First-principles data

Compound & Functional & Remark & Segregation energy relative to the same defect in bulk TiN (negative = favourable) [eV] \\
\hline
diffusion of the pair of substitutional Al and a vacancy on Ti sites along the Σ5 (210)[001] symmetric tilt grain boundary in rock-salt TiN & r²SCAN & not checked against measurements & -0.64 \\